C6H11N7O4 (P-1) by r2SCAN+rVV10 → VB1–VB2 splitting 0.60 eV
Ba6Bi2O18Te3 (Immm) by r²SCAN → VB1–VB2 splitting 0.43 eV
Ba6F26Zn7 (C2/m) by r²SCAN → VB1–VB2 splitting 0.02 eV
H6NiRa (R-3m) by r²SCAN → VB1–VB2 splitting 0.20 eV
AtLaO2Sr (P21/m) by r2SCAN+rVV10 → VB1–VB2 splitting 0.01 eV
I2La2Sn (P-3m1) by r2SCAN+rVV10 → VB1–VB2 splitting 0.00 eV
C11H7N5 (Cc) by r2SCAN+rVV10 → VB1–VB2 splitting 0.25 eV
Bi2Na3S6Sc (C2/m) by r²SCAN → VB1–VB2 splitting 0.73 eV
Ba3Br3N (C2/m) by r2SCAN+rVV10 → VB1–VB2 splitting 0.00 eV
AgC2Na3O6 (C2/m) by r²SCAN → VB1–VB2 splitting 0.82 eV
B3H18LiMgN2 (P63/m) by r²SCAN → VB1–VB2 splitting 0.02 eV
C8H10F3N3O4 (P1) by r2SCAN+rVV10 → VB1–VB2 splitting 0.23 eV
K6Mg2O5 (C2/m) by r²SCAN → VB1–VB2 splitting 0.02 eV
B6HfO18Sr7 (R-3) by r²SCAN → VB1–VB2 splitting 0.00 eV
BaWO2F4 (P2/c) by r²SCAN → VB1–VB2 splitting 0.00 eV
Li8CeSe6 (R-3) by r²SCAN → VB1–VB2 splitting 0.00 eV